PET-OMAD-S (machine-learned potential) predicts that ordered In0.25Ga0.5Al0.25Sb0.5As0.5 (Cm) has a bulk modulus B0 of 53 GPa.
PBE+D3(BJ) gives the SrMg2N2(11-20) surface (P-3m1) (3.6-Å-thick slab) (remark: doubtful: it includes the strain energy of another functional's geometry) a surface energy γ of 1.65 J/m^2.
DFT-PBEsol predicts that IrMn (P4/mmm) (remark: doubtful) has a net spin moment of 0.51 μB/atom.
revPBE gives an isolated sheet of B2CTe (remark: doubtful) a workfunction of 2.63 eV.
PBEsol+D3 gives the (0001) surface of Cu3Sn (P63/mmc) (4.3 Å film) a DOS within ~0.2 eV of EF of 0.497 states/eV per atom.
DFT (LDA) gives Ga2PN (P-4m2) a mixing enthalpy with respect to F-43m GaN and F-43m GaP of 240.9 meV per atom.
PBE+U gives the (11-20) surface of PtCoO2 (R-3m) (8.4 Å film) (remark: doubtful: it includes the strain energy of another functional's geometry) a surface energy γ of 1.71 J/m^2.
DFT-PBEsol predicts that the Pt2Al3(10-10) surface (P-3m1) (3.6-Å-thick slab) has an average distance from each atom to its closest neighbor of 2.469 Å, a vertical distance between the film's topmost and bottommost nuclei of 2.313 Å and a smallest interatomic separation of 2.450 Å.